compound; space group; system; method; remark; result
Ir; Fm-3m; free-standing 3 nm thick (110) film, 22 atomic layers, 300 K, current along [1-10]; PBEsol + non-self-consistent spin-orbit coupling on rescaled r²SCAN geometries; not checked against measurements; "G_ball/W 53.2 G₀/nm; ballistic conductance per unit cross-sectional area 1.38 ×10¹⁵ S/m²; specific ballistic conductance (G/A) divided by its bulk value 0.712; conductivity relative to bulk at the same constant relaxation time 0.571"
CoSi2 (cobalt silicide); Fm-3m, #225; substrate-free layer, 0.61 nm thick, parallel to the (111) plane, 6 atomic layers thick, terminated on each side by Si 0.77 Å above the next Co plane before relaxation, ordered top-side N adsorption at 8.2×10¹⁴ atoms/cm², [1-21] transport at 300 K; DFT-r2SCAN; "not checked against measurements; the adsorbed layer is unstable against desorbing as molecules"; "G_ball/W 5.33 G₀/nm; ballistic conductance per unit cross-sectional area 0.673 ×10¹⁵ S/m²; specific ballistic conductance (G/A) divided by its bulk value 0.829; conductivity relative to bulk at the same constant relaxation time 0.452; ballistic conductance normalized to the clean-film value in the same crystallographic direction 0.649"
RuAl intermetallic; Pm-3m, #221; substrate-free layer, 1.05 nm thick, parallel to the (110) plane, 5-atomic-layer slab, ordered Cl adsorption on the top side at a coverage of 7.9 × 10¹⁴ atoms/cm², conduction along [1-10] at 300 K; RPBE on rescaled r²SCAN geometries; "not checked against measurements; functionals differ widely on its moments; the adsorbed atoms are so close that they probably repel and overlap"; "ballistic conductance per width G/W at -0.2 eV relative to the Fermi level 11.6 G₀/nm; ballistic conductance per width G/W at -0.1 eV relative to the Fermi level 11.6 G₀/nm; ballistic conductance per width G/W at +0.1 eV relative to the Fermi level 8.10 G₀/nm; ballistic conductance per width G/W at +0.2 eV relative to the Fermi level 6.23 G₀/nm"
RuSi (ruthenium silicide); Pm-3m, #221; substrate-free layer, 1.09 nm thick, parallel to the (111) plane, 13-atomic-layer slab, Si termination on both surfaces, 300 K, current ∥ [1-21]; DFT-r2SCAN; not checked against measurements; "ballistic conductance per width G/W at -0.2 eV relative to the Fermi level 8.68 G₀/nm; ballistic conductance per width G/W at -0.1 eV relative to the Fermi level 8.04 G₀/nm; ballistic conductance per width G/W at +0.1 eV relative to the Fermi level 6.93 G₀/nm; ballistic conductance per width G/W at +0.2 eV relative to the Fermi level 6.32 G₀/nm"
NbAs (niobium arsenide); I4_1md, #109; substrate-free layer, 0.69 nm thick, parallel to the (100) plane, 4 monolayers, 300 K, transport along [010]; DFT-r2SCAN; "not checked against measurements; a slightly lower magnetic state may exist"; "ballistic conductance per width G/W at -0.2 eV relative to the Fermi level 3.59 G₀/nm; ballistic conductance per width G/W at -0.1 eV relative to the Fermi level 4.14 G₀/nm; ballistic conductance per width G/W at +0.1 eV relative to the Fermi level 2.81 G₀/nm; ballistic conductance per width G/W at +0.2 eV relative to the Fermi level 3.00 G₀/nm"
Ru; P63/mmc; free-standing 0.68 nm thick (11-20) film, 5 atomic layers, 300 K, current along [0001]; PBEsol on rescaled r²SCAN geometries; "not checked against measurements; functionals differ widely on its moments"; "ballistic conductance per width G/W at -0.2 eV relative to the Fermi level 11.0 G₀/nm; ballistic conductance per width G/W at -0.1 eV relative to the Fermi level 12.6 G₀/nm; ballistic conductance per width G/W at +0.1 eV relative to the Fermi level 12.5 G₀/nm; ballistic conductance per width G/W at +0.2 eV relative to the Fermi level 12.3 G₀/nm"
MoSi2 (molybdenum silicide); I4/mmm, #139; substrate-free layer, 0.59 nm thick, parallel to the (101) plane, 6 atomic layers thick, terminated on each side by Si 0.99 Å above the next Mo plane before relaxation, ordered top-side F adsorption at 7.4×10¹⁴ atoms/cm², [010] transport at 300 K; PBEsol on rescaled r²SCAN geometries; not checked against measurements; "ballistic conductance per width G/W at -0.2 eV relative to the Fermi level 3.17 G₀/nm; ballistic conductance per width G/W at -0.1 eV relative to the Fermi level 3.17 G₀/nm; ballistic conductance per width G/W at +0.1 eV relative to the Fermi level 3.29 G₀/nm; ballistic conductance per width G/W at +0.2 eV relative to the Fermi level 3.43 G₀/nm"
NiAl; Pm-3m; free-standing 0.61 nm thick (110) film, 3 atomic layers, 300 K, current along [001]; DFT-r2SCAN; not checked against measurements; "ballistic conductance per width G/W at -0.2 eV relative to the Fermi level 7.80 G₀/nm; ballistic conductance per width G/W at -0.1 eV relative to the Fermi level 8.30 G₀/nm; ballistic conductance per width G/W at +0.1 eV relative to the Fermi level 9.70 G₀/nm; ballistic conductance per width G/W at +0.2 eV relative to the Fermi level 8.90 G₀/nm"
RhAl intermetallic; Pm-3m, #221; substrate-free layer, 3.01 nm thick, parallel to the (111) plane, 35-atomic-layer slab, Al termination on both surfaces, 300 K, current ∥ [1-21]; RPBE on rescaled r²SCAN geometries; not checked against measurements; "G_ball/W 14.7 G₀/nm; ballistic conductance per unit cross-sectional area 0.374 ×10¹⁵ S/m²; specific ballistic conductance (G/A) divided by its bulk value 0.861; conductivity relative to bulk at the same constant relaxation time 0.675"
IrSi (iridium silicide); Pnma, #62; substrate-free layer, 1.11 nm thick, parallel to the (100) plane, 12 atomic planes, Si termination top and bottom, bulk-truncated d_12(Si–Ir) = 1.00 Å, 300 K, I ∥ [010]; DFT-r2SCAN; not checked against measurements; "ballistic conductance per width G/W at -0.2 eV relative to the Fermi level 8.87 G₀/nm; ballistic conductance per width G/W at -0.1 eV relative to the Fermi level 9.02 G₀/nm; ballistic conductance per width G/W at +0.1 eV relative to the Fermi level 8.45 G₀/nm; ballistic conductance per width G/W at +0.2 eV relative to the Fermi level 8.43 G₀/nm"
IrAl intermetallic; Pm-3m, #221; substrate-free layer, 0.64 nm thick, parallel to the (110) plane, 3 monolayers, 300 K, transport along [1-10]; PBEsol on rescaled r²SCAN geometries; not checked against measurements; "ballistic conductance per width G/W at -0.2 eV relative to the Fermi level 7.36 G₀/nm; ballistic conductance per width G/W at -0.1 eV relative to the Fermi level 7.26 G₀/nm; ballistic conductance per width G/W at +0.1 eV relative to the Fermi level 6.75 G₀/nm; ballistic conductance per width G/W at +0.2 eV relative to the Fermi level 6.91 G₀/nm"
Rh; Fm-3m, #225; substrate-free layer, 0.94 nm thick, parallel to the (110) plane, 7 monolayers, 300 K, transport along [001]; PBEsol + non-self-consistent spin-orbit coupling on rescaled r²SCAN geometries; "not checked against measurements; functionals differ widely on its moments"; "G_ball/W 17.6 G₀/nm; ballistic conductance per unit cross-sectional area 1.46 ×10¹⁵ S/m²; specific ballistic conductance (G/A) divided by its bulk value 0.621; conductivity relative to bulk at the same constant relaxation time 0.340"